Simulation summary

At the PBEsol level, hafnium diffusion along the Σ11 (113)[1-10] symmetric tilt grain boundary in face-centered cubic copper (remark: the same calculation in r2SCAN missed its lab check) shows an activation energy for migration of the Hf–vacancy pair on Cu sites along [1-10] of 1.29 eV and an activation energy for migration of the Hf–vacancy pair on Cu sites along [33-2] of 1.56 eV.